According to r2SCAN+SOC, Hf(SO4)2 (#62) has a VB spin splitting of 0.00 meV, a VB spin-splitting coefficient α of 0.00 eV Å, a conduction-band spin splitting of 0.00 meV and a spin-splitting coefficient αCB of 0.00 eV Å.

At the r2SCAN+SOC level, FrIF4 (#140) shows a VB spin splitting of 0.00 meV, a VB spin-splitting coefficient α of 0.00 eV Å, a conduction-band spin splitting of 0.00 meV and a spin-splitting coefficient αCB of 0.00 eV Å.

According to r2SCAN+SOC, C24H38N8O8 (#2) has a VB spin splitting of 0.00 meV, a VB spin-splitting coefficient α of 0.00 eV Å, a conduction-band spin splitting of 0.00 meV and a spin-splitting coefficient αCB of 0.00 eV Å.

According to r2SCAN+SOC, C18H12Br2 (P21/c) has a VB spin splitting of 0.00 meV, a VB spin-splitting coefficient α of 0.00 eV Å, a conduction-band spin splitting of 0.00 meV and a spin-splitting coefficient αCB of 0.00 eV Å.

At the r2SCAN+SOC level, CdIn2Cl2F2 (#12) shows a VB spin splitting of 0.00 meV, a VB spin-splitting coefficient α of 0.00 eV Å, a conduction-band spin splitting of 0.00 meV and a spin-splitting coefficient αCB of 0.00 eV Å.

According to r2SCAN+SOC, Fr2YCuBr6 (#225) has a VB spin splitting of 0.00 meV, a VB spin-splitting coefficient α of 0.00 eV Å, a conduction-band spin splitting of 0.00 meV and a spin-splitting coefficient αCB of 0.00 eV Å.

At the r2SCAN+SOC level, C18H13Cl2NO3 (#2) shows a VB spin splitting of 0.00 meV, a VB spin-splitting coefficient α of 0.00 eV Å, a conduction-band spin splitting of 0.00 meV and a spin-splitting coefficient αCB of 0.00 eV Å.

At the r2SCAN+SOC level, Sr2PN3 (#63) shows a VB spin splitting of 0.00 meV, a VB spin-splitting coefficient α of 0.00 eV Å, a conduction-band spin splitting of 0.00 meV and a spin-splitting coefficient αCB of 0.00 eV Å.

At the r2SCAN+SOC level, C16H18Cl2O2Sn (#2) shows a VB spin splitting of 0.00 meV, a VB spin-splitting coefficient α of 0.00 eV Å, a conduction-band spin splitting of 0.00 meV and a spin-splitting coefficient αCB of 0.00 eV Å.

At the r2SCAN+SOC level, LiThNSe (#166) shows a VB spin splitting of 0.00 meV, a VB spin-splitting coefficient α of 0.00 eV Å, a conduction-band spin splitting of 0.00 meV and a spin-splitting coefficient αCB of 0.00 eV Å.

According to r2SCAN+SOC, RbHI (#12) has a VB spin splitting of 0.00 meV, a VB spin-splitting coefficient α of 0.00 eV Å, a conduction-band spin splitting of 0.00 meV and a spin-splitting coefficient αCB of 0.00 eV Å.

According to r2SCAN+SOC, Sr2MgMoO6 (#12) has a VB spin splitting of 0.00 meV, a VB spin-splitting coefficient α of 0.00 eV Å, a conduction-band spin splitting of 0.00 meV and a spin-splitting coefficient αCB of 0.00 eV Å.

At the r2SCAN+SOC level, SrCd5Cl12 (#12) shows a VB spin splitting of 0.00 meV, a VB spin-splitting coefficient α of 0.00 eV Å, a conduction-band spin splitting of 0.00 meV and a spin-splitting coefficient αCB of 0.00 eV Å.

According to r2SCAN+SOC, TlTa(PO4)2 (#164) has a VB spin splitting of 0.00 meV, a VB spin-splitting coefficient α of 0.00 eV Å, a conduction-band spin splitting of 0.00 meV and a spin-splitting coefficient αCB of 0.00 eV Å.

According to r2SCAN+SOC, AgAuH2F8 (#12) has a VB spin splitting of 0.00 meV, a VB spin-splitting coefficient α of 0.00 eV Å, a conduction-band spin splitting of 0.00 meV and a spin-splitting coefficient αCB of 0.00 eV Å.

At the r2SCAN+SOC level, BiWO4F (#12) shows a VB spin splitting of 0.00 meV, a VB spin-splitting coefficient α of 0.00 eV Å, a conduction-band spin splitting of 0.00 meV and a spin-splitting coefficient αCB of 0.00 eV Å.

According to r2SCAN+SOC, BaGa2TiO6 (C2/c) has a VB spin splitting of 0.00 meV, a VB spin-splitting coefficient α of 0.00 eV Å, a conduction-band spin splitting of 0.00 meV and a spin-splitting coefficient αCB of 0.00 eV Å.

According to r2SCAN+SOC, HgS2O6F2 (#147) has a VB spin splitting of 0.00 meV, a VB spin-splitting coefficient α of 0.00 eV Å, a conduction-band spin splitting of 0.00 meV and a spin-splitting coefficient αCB of 0.00 eV Å.

According to r2SCAN+SOC, Ag2TeCl6 (#148) has a VB spin splitting of 0.00 meV, a VB spin-splitting coefficient α of 0.00 eV Å, a conduction-band spin splitting of 0.00 meV and a spin-splitting coefficient αCB of 0.00 eV Å.

According to r2SCAN+SOC, MgHgO2 (C2/c) has a VB spin splitting of 0.00 meV, a VB spin-splitting coefficient α of 0.00 eV Å, a conduction-band spin splitting of 0.00 meV and a spin-splitting coefficient αCB of 0.00 eV Å.

According to r2SCAN+SOC, Sn3O4 (#55) has a VB spin splitting of 0.00 meV, a VB spin-splitting coefficient α of 0.00 eV Å, a conduction-band spin splitting of 0.00 meV and a spin-splitting coefficient αCB of 0.00 eV Å.

According to r2SCAN+SOC, CsK2InP2 (#72) has a VB spin splitting of 0.00 meV, a VB spin-splitting coefficient α of 0.00 eV Å, a conduction-band spin splitting of 0.00 meV and a spin-splitting coefficient αCB of 0.00 eV Å.

At the r2SCAN+SOC level, Na2Li3TlBr6 (#12) shows a VB spin splitting of 0.00 meV, a VB spin-splitting coefficient α of 0.00 eV Å, a conduction-band spin splitting of 0.00 meV and a spin-splitting coefficient αCB of 0.00 eV Å.

According to r2SCAN+SOC, C34H30N4S2 (#2) has a VB spin splitting of 0.00 meV, a VB spin-splitting coefficient α of 0.00 eV Å, a conduction-band spin splitting of 0.00 meV and a spin-splitting coefficient αCB of 0.00 eV Å.

According to r2SCAN+SOC, BaCd3Br8 (R-3m) has a VB spin splitting of 0.00 meV, a VB spin-splitting coefficient α of 0.00 eV Å, a conduction-band spin splitting of 0.00 meV and a spin-splitting coefficient αCB of 0.00 eV Å.

According to r2SCAN+SOC, MgO2 (Pa-3) has a VB spin splitting of 0.00 meV, a VB spin-splitting coefficient α of 0.00 eV Å, a conduction-band spin splitting of 0.00 meV and a spin-splitting coefficient αCB of 0.00 eV Å.

At the r2SCAN+SOC level, Cs3Ag2PdF9 (#164) shows a VB spin splitting of 0.00 meV, a VB spin-splitting coefficient α of 0.00 eV Å, a conduction-band spin splitting of 0.00 meV and a spin-splitting coefficient αCB of 0.00 eV Å.

According to r2SCAN+SOC, ZnTe6O13 (#148) has a VB spin splitting of 0.00 meV, a VB spin-splitting coefficient α of 0.00 eV Å, a conduction-band spin splitting of 0.00 meV and a spin-splitting coefficient αCB of 0.00 eV Å.

According to r2SCAN+SOC, K2AgSrCl5 (#36) has a VB spin splitting of 38 meV, a VB spin-splitting coefficient α of 0.47 eV Å and a conduction-band spin splitting of 0.00 meV.

At the r2SCAN+SOC level, C9H12ClN (P-1) shows a VB spin splitting of 0.00 meV, a VB spin-splitting coefficient α of 0.00 eV Å, a conduction-band spin splitting of 0.00 meV and a spin-splitting coefficient αCB of 0.00 eV Å.

At the r2SCAN+SOC level, TlSrScBr6 (#163) shows a VB spin splitting of 0.00 meV, a VB spin-splitting coefficient α of 0.00 eV Å, a conduction-band spin splitting of 0.00 meV and a spin-splitting coefficient αCB of 0.00 eV Å.

According to r2SCAN+SOC, Ca2NbN3 (#64) has a VB spin splitting of 0.00 meV, a VB spin-splitting coefficient α of 0.00 eV Å, a conduction-band spin splitting of 0.00 meV and a spin-splitting coefficient αCB of 0.00 eV Å.